Simulation summary

1. SrCaIr2Si2 in P4mm: HSE06 electronic DOS in a window of about ±0.4 eV centered on the Fermi energy 0.384 states/eV per atom